Ge2CSi3N8 [Pm] | LDA (remark: doubtful: the cell and its end members may not have kept one structure) | ΔE_mix vs. Pm Ge₃Si₃N₈ and Pm C₃Si₃N₈: 0.816 meV/atom
Hf₃O₈Zr [#1], neutral vacant O site (site 2 of 8), 24-atom supercell, referenced to the pure elements | PBE | defect formation energy: 6.19 eV
As₂Ga₂In₃P₃ [#160], (112̄0) surface, 8.2 Å thick film | LDA | EA: 4.12 eV
Pt4InSb [C2/m] | PBEsol | density of states within about 0.2 eV of the Fermi energy: 0.394 states/eV per atom